First-principles data

* Ca₇Mn₈Si₁₇O₄₈ in No. 1: r²SCAN+U formation enthalpy -2.97 eV atom⁻¹
* Cd₁₆PbGe₁₅As₃₂ in No. 81: HSEsol formation enthalpy -0.12 eV atom⁻¹
* TlAg47S24 in Pm: r²SCANh formation enthalpy -0.16 eV atom⁻¹
* Bi₁₂In₁₉IrO₄₈ in No. 2: r²SCANh formation enthalpy -1.49 eV atom⁻¹
* BaZrSn in No. 129: r²SCAN+rVV10 formation enthalpy -0.53 eV atom⁻¹
* Sr₂La₂O₅ in No. 166: r²SCAN formation enthalpy -3.35 eV atom⁻¹
* Si in Pbam: r²SCAN+rVV10 formation enthalpy 0.04 eV atom⁻¹
* Bi₂Si₃S₉ in No. 176: HSE06+D3 formation enthalpy -0.48 eV atom⁻¹